First-principles data

amorphous In-Zn oxide (In:Zn = 1:3), O atom (bonded to 2 In and 2 Zn at 1.89 to 2.26 Å), defect-free, quenched sample 3 by r2SCAN with semicore states (remark: such values missed their lab check; a learned potential made the glass) -> quadrupole coupling C_Q of ¹⁷O 2.24 MHz
a-InGaZnO$_4$, O atom (bonded to 2 In, 1 Ga and 1 Zn at 1.86 to 2.33 Å), non-defective cell, melt-quench realization 2 by r2SCAN with semicore states (remark: such values missed their lab check; a learned potential made the glass) -> quadrupole coupling C_Q of ¹⁷O 1.76 MHz
amorphous gallium-zinc oxide (1:1 Ga:Zn), O atom (bonded to 1 Ga and 2 Zn; 2.81 Å from the defect) at an O vacancy holding one H (charge +1; as H on metal; the missing O was bonded to 3 Ga; nearest metals Ga at 1.7 Å, Ga at 2.0 Å, Ga at 2.7 Å, Zn at 3.2 Å and Zn at 3.2 Å) by HSE06 on r2SCAN geometries (remark: such values missed their lab check; a learned potential made the glass; the sign means little, as η is near 1) -> quadrupole coupling C_Q of ¹⁷O 4.81 MHz
amorphous indium-gallium oxide (1:5 In:Ga), O atom (bonded to 1 In and 2 Ga at 1.84 to 2.07 Å) (the higher in coupling of 2 such), non-defective cell, melt-quench realization 1 by LAK on r2SCAN geometries (remark: such values missed their lab check; a learned potential made the glass) -> quadrupole coupling C_Q of ¹⁷O 5.01 MHz
a-In–Ga–Zn–O with cation ratio In:Ga:Zn = 2:2:1, O atom (of a hydroxyl; neighbours Ga at 2.01 Å (which has 5 O), In at 2.21 Å (7 O), In at 2.46 Å (6 O); H at 0.971 Å; 0.97 Å from the defect) at interstitial H (charge -1; as a hydroxyl; nearest metals Ga at 2.7 Å, Zn at 2.7 Å, In at 2.9 Å, In at 2.9 Å and In at 3.1 Å) by HSE06 on r2SCAN geometries (remark: such values missed their lab check; a learned potential made the glass; metals trap two of the electrons, and in HSE06 such forms are almost never as stable as charge +1) -> quadrupole coupling C_Q of ¹⁷O -6.85 MHz, field-gradient asymmetry η 0.55
amorphous Ga-Zn oxide (Ga:Zn = 1:2), O atom (bonded to 1 Ga and 2 Zn at 1.83 to 2.02 Å), defect-free, quenched sample 1 by r2SCAN with semicore states (remark: such values missed their lab check; a learned potential made the glass) -> quadrupole coupling C_Q of ¹⁷O 4.88 MHz
a-In–Ga–Zn–O with cation ratio In:Ga:Zn = 5:1:3, O atom (bonded to 1 In, 2 Ga and 1 Zn; 2.84 Å from the defect) at an O vacancy holding one H (charge -1; as H on metal; the missing O was bonded to 1 Ga and 2 Zn; nearest metals Zn at 2.0 Å, Zn at 2.0 Å, Ga at 2.1 Å, In at 2.6 Å and Ga at 3.3 Å) by HSE06 on r2SCAN geometries (remark: such values missed their lab check; a learned potential made the glass; metals trap two of the electrons, and in HSE06 such forms are almost never as stable as charge +1) -> quadrupole coupling C_Q of ¹⁷O 3.32 MHz
a-Ga$_2$O$_3$, O atom (bonded to 3 Ga; 2.89 Å from the defect) at an O vacancy holding one H (charge -1; as H on metal; the missing O was bonded to 3 Ga; nearest metals Ga at 1.5 Å, Ga at 1.7 Å, Ga at 2.2 Å, Ga at 2.9 Å and Ga at 3.4 Å) by LAK on r2SCAN geometries (remark: such values missed their lab check; a learned potential made the glass; metals trap two of the electrons, and in HSE06 such forms are almost never as stable as charge +1; includes a lasting rearrangement of the glass) -> quadrupole coupling C_Q of ¹⁷O 4.46 MHz
a-In–Ga–Zn–O with cation ratio In:Ga:Zn = 4:1:1, O atom (bonded to 1 In, 2 Ga and 1 Zn; 2.68 Å from the defect) at interstitial H (charge +1; as a hydroxyl; nearest metals Ga at 2.4 Å, In at 2.7 Å, In at 2.7 Å, Ga at 2.9 Å and Ga at 3.1 Å) by r²SCAN (remark: such values missed their lab check; a learned potential made the glass) -> quadrupole coupling C_Q of ¹⁷O 4.28 MHz, field-gradient asymmetry η 0.34
a-In–Ga–Zn–O with cation ratio In:Ga:Zn = 1:1:2, O atom (bonded to 1 In and 3 Zn; 3.91 Å from the defect) at an O vacancy holding two H (charge +2; as one H on metal and a hydroxyl; the missing O was bonded to 2 In and 2 Zn; nearest metals In at 2.0 Å, Zn at 2.5 Å, In at 2.8 Å, Zn at 3.1 Å and Zn at 3.5 Å) by r²SCAN (remark: such values missed their lab check; a learned potential made the glass) -> quadrupole coupling C_Q of ¹⁷O -2.60 MHz, field-gradient asymmetry η 0.43
amorphous indium-gallium oxide (3:1 In:Ga), O atom (bonded to 4 In at 2.22 to 2.31 Å), non-defective cell, melt-quench realization 1 by r2SCAN with semicore states (remark: such values missed their lab check; a learned potential made the glass) -> quadrupole coupling C_Q of ¹⁷O 1.39 MHz
a-In–Ga–Zn–O with cation ratio In:Ga:Zn = 2:1:1, O atom (bonded to 2 In and 1 Ga; 1.58 Å from the defect) at interstitial H (charge +1; as a hydroxyl; nearest metals Ga at 2.3 Å, In at 2.4 Å, Ga at 2.5 Å, Ga at 2.8 Å and In at 3.0 Å) by r²SCAN (remark: such values missed their lab check; a learned potential made the glass) -> quadrupole coupling C_Q of ¹⁷O -3.78 MHz, field-gradient asymmetry η 0.84
a-In–Ga–Zn–O with cation ratio In:Ga:Zn = 1:3:2, O atom (bonded to 1 In and 2 Zn; 2.97 Å from the defect) at interstitial H (charge -1; as a hydroxyl; nearest metals Ga at 2.4 Å, Ga at 2.5 Å, Zn at 2.6 Å, Zn at 2.7 Å and In at 2.8 Å) by LAK on r2SCAN geometries (remark: such values missed their lab check; a learned potential made the glass; metals trap two of the electrons, and in HSE06 such forms are almost never as stable as charge +1; the sign means little, as η is near 1) -> quadrupole coupling C_Q of ¹⁷O -4.38 MHz
amorphous indium-zinc oxide (1:1 In:Zn), O atom (bonded to 2 In and 1 Zn; 1.67 Å from the defect) at interstitial H (charge -1; as a hydroxyl; nearest metals Zn at 2.5 Å, Zn at 2.5 Å, Zn at 2.6 Å, In at 2.6 Å and In at 2.6 Å) by r²SCAN (remark: such values missed their lab check; a learned potential made the glass; metals trap two of the electrons, and in HSE06 such forms are almost never as stable as charge +1) -> quadrupole coupling C_Q of ¹⁷O 3.89 MHz, field-gradient asymmetry η 0.73
a-In$_2$O$_3$, O atom (of a hydroxyl; neighbours In at 2.09 Å (which has 5 O), In at 2.40 Å (4 O), In at 2.49 Å (6 O); H at 0.982 Å; 0.98 Å from the defect) at interstitial H (charge -1; as a hydroxyl; nearest metals In at 2.7 Å, In at 2.8 Å, In at 2.9 Å, In at 3.0 Å and In at 3.1 Å) by r²SCAN (remark: such values missed their lab check; a learned potential made the glass; it may ionize in a larger cell; metals trap two of the electrons, and in HSE06 such forms are almost never as stable as charge +1; the sign means little, as η is near 1) -> quadrupole coupling C_Q of ¹⁷O -4.67 MHz, field-gradient asymmetry η 0.82
amorphous indium-gallium oxide (2:1 In:Ga), O atom (bonded to 2 In and 2 Ga; 3.62 Å from the defect) at interstitial H (charge -1; as a hydroxyl; nearest metals In at 2.4 Å, In at 2.6 Å, In at 2.7 Å, In at 2.8 Å and Ga at 3.1 Å) by LAK on r2SCAN geometries (remark: such values missed their lab check; a learned potential made the glass; metals trap two of the electrons, and in HSE06 such forms are almost never as stable as charge +1) -> quadrupole coupling C_Q of ¹⁷O -2.11 MHz